First-principles data

Na₄Y₃UTe₈ [No. 166] by r2SCAN+rVV10 -> m*_DOS (electrons) 1.0 m0, effective density of states in the conduction band at 300 K 2.7e+19 cm^-3, gap to the next-higher conduction band in the same spin channel 0.00 eV, hole effective mass 41 m0, m*_DOS,h 15 m0, valence band effective density of states Nv at 300 K 1.5e+21 cm^-3
ErMoO₄Br [No. 2] by r²SCAN -> mean Bader basin volume V_Bader of Er 13.2 Å^3, mean Bader basin volume V_Bader of Mo 10.6 Å^3, mean Bader basin volume V_Bader of O 15.7 Å^3, mean Bader basin volume V_Bader of Br 34.9 Å^3
Sc2Fe3Pt [P63/mmc] by r²SCAN -> imaginary dielectric function ε2 (interband only) at 3 eV 15, imaginary dielectric function ε2 (interband only) at 5 eV 8.2
BaRhGa₄ [No. 51] by r²SCAN -> ratio of absorption cross-section to particle volume for a small sphere suspended in water at wavelengths of 400 to 700 nm 15 μm²/μm³, ratio of absorption cross-section to particle volume for a small sphere suspended in water at wavelengths of 700 to 1350 nm 6.3 μm²/μm³